Simulation summary

an isolated neutral Cu–Ir atom pair (lowest electronic state found, head-on collision, by centre-of-mass energy) was studied in scalar-relativistic LDA (remark: not checked against measurements), where its internuclear separation at closest approach for E = 300 eV equals 0.868 Å, its internuclear separation at closest approach for E = 1000 eV equals 0.655 Å and its internuclear separation at closest approach for E = 3000 eV equals 0.4818 Å.
an isolated neutral Cu–Ba atom pair (lowest electronic state found, head-on collision, by centre-of-mass energy) was studied in scalar-relativistic PBE0 (remark: not checked against measurements), where its internuclear separation at closest approach for E = 1000 eV equals 0.642 Å and its internuclear separation at closest approach for E = 3000 eV equals 0.4591 Å.